First-principles data

antiperovskite Mg₃AsN [Pm3̄m, #221] (vacancy: N) was studied in r2SCAN, with the LDA for the positron, where its perfect-crystal positron annihilation lifetime equals 165 ps and its positron weight inside a 2 Å radius of the nitrogen vacancy centre equals 11 %.